Simulation summary

Compound, Space group, Theory, Remark, Result
cubic LiBr(100)/monoclinic ZrSe3(001) heterojunction, -, r2SCAN+rVV10 with HSE06 band edges, -, valence offset (film less substrate) -1.26 eV; conduction offset (film less substrate) 3.93 eV
ZrGe2 on BP(001), -, DFT-r2SCAN, -, interface energy 1.00 J/m²
P63/mmc Mg(10-11) on C2/m Ga2O3(100), -, r2SCAN+rVV10, this method failed a lab check: work of separation, work of separation 1.35 J/m²
ScZrTiOs3, P3m1, DFT-r2SCAN, -, net moment 0.00 μB per atom
hexagonal YGa2(10-11) on top of hexagonal AlN(10-10), -, r2SCAN+rVV10, -, shortest distance across 2.01 Å; interface dipole 0.337 eV
orthorhombic MoO3(100)/tetragonal Ga2AsP(100) [zincblende (110)] heterojunction, -, r2SCAN+rVV10 with HSE06 band edges, -, valence offset (film less substrate) -2.97 eV; conduction offset (film less substrate) -1.53 eV
cubic TaN(100) on top of c-BN(110), -, r2SCAN+rVV10, -, shortest distance across 2.01 Å; interface dipole -2.45 eV
orthorhombic Si2N2O(110) on top of hexagonal GaN(10-10), -, r2SCAN+rVV10, -, work of separation 1.67 J/m²; shortest distance across 1.83 Å; interface dipole 0.943 eV
cubic SrTe(100) on top of orthorhombic SrSi6N8(100), -, r2SCAN+rVV10, -, work of separation 1.34 J/m²; shortest distance across 2.55 Å; interface dipole -1.30 eV
orthorhombic AlGaN2(100) [wurtzite (11-20)]/orthorhombic Ta3N5(110) heterojunction, -, r2SCAN+rVV10 with HSE06 band edges, -, valence offset (film less substrate) -0.208 eV; conduction offset (film less substrate) 1.95 eV
cubic LiCl(100)/cubic InAs(110) heterojunction, -, r2SCAN+rVV10 with HSE06 band edges, -, valence offset (film less substrate) -2.72 eV; conduction offset (film less substrate) 4.88 eV
cubic VW, Pm-3m, DFT-r2SCAN, -, volume 14.4 Å³ per atom
Fm-3m Au(111) on Pm-3m YZn(111), -, r2SCAN+rVV10, -, work of separation 3.16 J/m²; shortest distance across 2.64 Å; contact potential 2.72 eV
rhombohedral KDyS2(0001)/trigonal BaMg2Bi2(0001) heterojunction, -, r2SCAN+rVV10 with HSE06 band edges, 4f levels left out, valence offset (film less substrate) -0.390 eV; conduction offset (film less substrate) 2.20 eV
tetragonal Cd4OS3, I-42m, "HSE06 with spin-orbit coupling where it matters, at 300 K", -, density-of-states mass of the electrons in HSE06 0.16 mₑ
fcc Co(110) deposited on orthorhombic Pb3O4(100), -, r2SCAN+rVV10 with HSE06 band edges, this method failed a lab check: a barrier's change between two metals on one substrate, electron barrier -0.0366 eV; hole barrier 1.78 eV
β-Mo2N(001) on top of cubic BaZrO3(100), -, r2SCAN+rVV10, -, shortest distance across 2.14 Å; interface dipole 0.950 eV
hexagonal Hf5Zr4, P63/mcm, DFT-r2SCAN, -, bulk modulus 106 GPa
cubic YN(100)/cubic ScN(100) heterojunction, -, r2SCAN+rVV10 with HSE06 band edges, -, valence offset (film less substrate) -0.223 eV; conduction offset (film less substrate) -0.0812 eV
cubic CaO(100) on top of rhombohedral Ba3W2O9(11-20), -, r2SCAN+rVV10, -, work of separation 0.543 J/m²; shortest distance across 2.59 Å; interface dipole 0.787 eV
cubic Na2S(111)/tetragonal Sr2TiO4(001) heterojunction, -, r2SCAN+rVV10 with HSE06 band edges, -, valence offset (film less substrate) 0.0470 eV; conduction offset (film less substrate) 0.0984 eV
orthorhombic Pb3O4(110)/orthorhombic SrGd2O4(100) heterojunction, -, r2SCAN+rVV10 with HSE06 band edges, 4f levels left out, valence offset (film less substrate) 0.0449 eV; conduction offset (film less substrate) -3.30 eV
"F-43m ZnS(110) on C2/c Y2MoO6(010), fit 3", -, r2SCAN+rVV10, -, work of separation 0.961 J/m²; shortest distance across 1.91 Å; interface dipole 0.507 eV
rock-salt KF(100)/orthorhombic Rb2S3(010) heterojunction, -, r2SCAN+rVV10 with HSE06 band edges, -, valence offset (film less substrate) -4.56 eV; conduction offset (film less substrate) 1.44 eV